{"formula": "CrMnRu₂", "sg": "Amm2", "xc": "DFT (r2SCAN)", "mean Cr spin magnetic moment including the spin polarization it induces [Bohr magnetons]": 2.15, "mean Mn spin magnetic moment including the spin polarization it induces [Bohr magnetons]": 2.49}
{"formula": "K2BaSbH", "sg": "P4/mmm", "xc": "r²SCAN+rVV10", "ΔHf [eV per atom]": -0.73}
{"formula": "NNbPtTi₂", "sg": "P4/mmm", "xc": "DFT (r2SCAN)", "volume per atom [Å³/atom]": 14.1}
{"formula": "Cs4Ce3USe8", "sg": "R-3m", "xc": "r²SCAN+rVV10", "μ0M [T]": 0.13}
{"formula": "Ba2UTiS6", "sg": "C2/m", "xc": "hybrid DFT (HSE06)", "calculated lowest direct bandgap [eV]": 1.07}
{"formula": "Hf₅Rh₄Ta", "sg": "P4/mmm", "xc": "DFT (r2SCAN)", "Hf 5d projected DOS at the Fermi level (states/eV per Hf atom)": 0.58, "Ta 5d projected DOS at the Fermi level (states/eV per Ta atom)": 0.95, "Rh 4d projected DOS at the Fermi level (states/eV per Rh atom)": 0.45}
{"formula": "Ca3Ag4In4", "sg": "Immm", "xc": "DFT (r2SCAN)", "ΔHf [eV per atom]": -0.37}
{"formula": "NiPTa", "sg": "Pnma", "xc": "DFT (r2SCAN)", "absorption cross section per particle volume (C_abs/V) for a small sphere immersed in water, 400 to 700 nm [μm²/μm³]": 12, "absorption cross section per particle volume (C_abs/V) for a small sphere immersed in water, 700 to 1350 nm [μm²/μm³]": 5.2}
{"formula": "Sr2Cu3AuGa4", "sg": "P-4m2", "xc": "DFT (r2SCAN)", "interband ε2 at 0.5 eV": 91, "interband ε2 at 0.75 eV": 43, "interband ε2 at 1 eV": 32, "interband ε2 at 1.25 eV": 24, "interband ε2 at 1.5 eV": 22, "interband ε2 at 2 eV": 12}
{"formula": "C₂EuMnO₆", "sg": "R-3", "xc": "r²SCAN+U", "mean Eu spin magnetic moment including the spin polarization it induces [Bohr magnetons]": 6.99, "mean Mn spin magnetic moment including the spin polarization it induces [Bohr magnetons]": 4.99}
{"formula": "AuPd₃Sb₆Te₂", "sg": "R-3", "xc": "DFT (r2SCAN)", "bare intraband plasma frequency ħω_p [eV]": 3.88, "unscreened plasma energy (minimum over polarisation directions) [eV]": 3.80, "lowest plasmon excitation energy [eV]": 16.26, "negative of the ratio of the real to the imaginary part of the permittivity at 633 nm": 0.02, "solar absorptance of an opaque sample [%]": 38, "daylight transmission at 10 nm thickness [%]": 16}
{"formula": "AgAl₂Ba₂", "sg": "C2/c", "xc": "DFT (r2SCAN)", "C11 [GPa]": 51.7, "C12 [GPa]": 20.6, "C13 [GPa]": 20.5, "C22 [GPa]": 59.5, "C23 [GPa]": 12.1, "C33 [GPa]": 79.6}
{"formula": "Ga₅Ni₆Zn", "sg": "Cmmm", "xc": "DFT (r2SCAN)", "Ni 3d projected DOS at the Fermi level (states/eV per Ni atom)": 0.54, "Zn 3d projected DOS at the Fermi level (states/eV per Zn atom)": 0.012, "Ga 4s projected DOS at the Fermi level (states/eV per Ga atom)": 0.051, "Ga 4p projected DOS at the Fermi level (states/eV per Ga atom)": 0.26}
{"formula": "TiNbSnN", "sg": "P-6m2", "xc": "DFT (r2SCAN)", "N(EF) [per eV per atom]": 0.43}
{"formula": "ZrIrGe", "sg": "Pnma", "xc": "DFT (r2SCAN)", "average Zr Bader charge [e]": 1.67, "average Ir Bader charge [e]": -1.36, "average Ge Bader charge [e]": -0.31}
{"formula": "CuInS₃Zr", "sg": "Cmcm", "xc": "DFT (r2SCAN)", "average Cu Bader charge [e]": 0.45, "average In Bader charge [e]": 0.78, "average Zr Bader charge [e]": 2.13, "average S Bader charge [e]": -1.12}
{"formula": "CaO₃S", "sg": "Ama2", "xc": "DFT (r2SCAN)", "C44 [GPa]": 19.3, "C55 [GPa]": 45.3, "C66 [GPa]": 24.3}
{"formula": "CuPd₅Te₈", "sg": "F-43m", "xc": "r²SCAN+rVV10", "N(EF) [per eV per atom]": 0.60}
{"formula": "AlBiO₈V₂", "sg": "P-3m1", "xc": "hybrid DFT (HSE06)", "calculated lowest direct bandgap [eV]": 4.09, "calculated band gap in the presence of spin-orbit coupling [eV]": 3.25, "calculated spin-orbit-corrected direct band-gap energy [eV]": 3.42}
{"formula": "KLaCdBr6", "sg": "P-31c", "xc": "r²SCAN+rVV10", "conduction-band density-of-states effective mass [m_0]": 1.3, "effective density of states in the conduction band at room temperature [cm^-3]": 3.8e+19, "energy difference between the first and second conduction bands [eV]": 0.00, "hole effective mass [m_0]": 7.8, "valence-band density-of-states effective mass [m_0]": 15, "effective DOS Nv (T = 300 K) [cm^-3]": 1.4e+21}
{"formula": "ordered Sr₀.₅Ca₀.₅Hf₀.₅Ti₀.₅O₃", "sg": "F-43m", "xc": "DFT (r2SCAN)", "magnitude of CQ(O) [MHz]": 0.513, "highest-frequency O NQR line [MHz]": 0.154}
{"formula": "HfTe₈Tl₃Y₃", "sg": "R-3m", "xc": "r²SCAN+rVV10", "volume per atom [Å³/atom]": 35.2}
{"formula": "CaPbZn", "sg": "P6₃/mmc", "xc": "DFT (r2SCAN)", "N(EF) [per eV per atom]": 0.075}
{"formula": "B₂₂H₂Li₂O₄₃Sr₈", "sg": "P-1", "xc": "DFT (r2SCAN)", "ΔHf [eV per atom]": -2.79}